crystal & symmetry & case & method & remark & result \\
\hline
AuCu₄Sn & F4̄3m & - & HSEsol & - & mean density of states in a window of roughly ±0.2 eV centred on E_F 0.303 states/eV per atom \\
CaMgYWO₆ & Cm & - & TM & - & mean density of states in a window of roughly ±0.2 eV centred on E_F 0.502 states/eV per atom \\
Ga3BN2P2 & P3m1 & on the lattice of Al3BN2P2 & hybrid DFT (HSE06) & - & mean density of states in a window of roughly ±0.2 eV centred on E_F 0.035 states/eV per atom \\
Sr₂Mg₂PdPtSi₄ & C222 & - & OFR2 & - & mean density of states in a window of roughly ±0.2 eV centred on E_F 0.320 states/eV per atom \\
Ge₃C & R3m & - & DFT (PBEsol) & - & mean density of states in a window of roughly ±0.2 eV centred on E_F 0.163 states/eV per atom; mean carrier speed at the Fermi energy 4.408 10⁵ m/s; G_VRH 49.74 GPa; E_Hill 126.2 GPa; elastic stiffness constant C11 139.8 GPa; elastic stiffness constant C12 57.59 GPa \\
Mn₅Ge & P3̄m1 & - & optPBE-vdW & doubtful & mean density of states in a window of roughly ±0.2 eV centred on E_F 1.260 states/eV per atom; spin polarization P close to the Fermi level 99.00 %; largest on-site spin moment 2.558 μB \\
Ni₆Zn₂C & Fm3̄m & - & HSEsol & - & mean density of states in a window of roughly ±0.2 eV centred on E_F 0.094 states/eV per atom \\
NbAuAg & Cmme & - & DFT (LDA) & - & mean density of states in a window of roughly ±0.2 eV centred on E_F 0.391 states/eV per atom \\
Hg2MgSe2Te & Immm & - & hybrid DFT (HSE06) & - & mean density of states in a window of roughly ±0.2 eV centred on E_F 0.204 states/eV per atom \\
dihafnium nitride (Hf₂N) & P3̄m1 & - & r2SCAN+SOC & - & mean density of states in a window of roughly ±0.2 eV centred on E_F 0.681 states/eV per atom; mean carrier speed at the Fermi energy 3.383 10⁵ m/s \\
ReFeCo & P3m1 & - & WC & - & mean density of states in a window of roughly ±0.2 eV centred on E_F 1.208 states/eV per atom; mean carrier speed at the Fermi energy 3.197 10⁵ m/s; spin polarization P close to the Fermi level -11.52 %; largest on-site spin moment 1.947 μB \\
Si₂Ge₃C & Imm2 & P = 20 GPa & MS-B86bl & - & mean density of states in a window of roughly ±0.2 eV centred on E_F 0.040 states/eV per atom \\
RhPdCuAl & F4̄3m & P = 12 GPa & SOGGA & - & mean density of states in a window of roughly ±0.2 eV centred on E_F 0.280 states/eV per atom; mean carrier speed at the Fermi energy 6.160 10⁵ m/s \\
Mo3Ni & Pm-3n & - & HISS & - & mean density of states in a window of roughly ±0.2 eV centred on E_F 0.710 states/eV per atom; G_VRH 117.6 GPa; E_Hill 310.9 GPa; elastic stiffness constant C11 552.1 GPa; elastic stiffness constant C12 161.0 GPa; elastic stiffness constant C44 82.58 GPa \\
W₂GaP & P4mm & keeping the W₂SiP lattice & hybrid DFT (HSE06) & - & mean density of states in a window of roughly ±0.2 eV centred on E_F 0.204 states/eV per atom; mean carrier speed at the Fermi energy 3.803 10⁵ m/s \\
Mg₅Ni & P4/mmm & - & hybrid DFT (HSE06) & - & mean density of states in a window of roughly ±0.2 eV centred on E_F 0.307 states/eV per atom \\